sodium silver telluride NaAg<sub>3</sub>Te<sub>4</sub> (space group #62) by r2SCAN+rVV10 → theoretical density 6.59 g cm⁻³, decomposition energy ΔE<sub>d</sub> (compound minus competing phases) 37 meV/atom, cohesion energy 2.82 eV/atom
ordered K<sub>0.5</sub>Li<sub>0.5</sub>BeF<sub>3</sub> (space group #2) by r2SCAN+rVV10 → theoretical density 1.70 g cm⁻³, cohesion energy 4.91 eV/atom
K3IrCl6 (space group R-3) by r2SCAN → theoretical density 2.88 g cm⁻³, decomposition energy ΔE<sub>d</sub> (compound minus competing phases) 40 meV/atom, cohesion energy 3.37 eV/atom
Sc<sub>2</sub>CoIn intermetallic (space group #123) by r2SCAN → theoretical density 5.73 g cm⁻³, decomposition energy ΔE<sub>d</sub> (compound minus competing phases) -12 meV/atom, cohesion energy 4.26 eV/atom, total DOS at the Fermi energy 0.44 per eV per atom